Simulation summary

r2SCAN and HSE06 run on Gd3MgAlS7 [P63] finished: largest longitudinal e = 1.08 C/m², largest longitudinal d = 13.6 pC/N, largest shear d = 13.2 pC/N, size of hydrostatic d = 7.2 pC/N, largest longitudinal g = 92.5 mV m/N, largest thickness coupling k2 = 8.1 %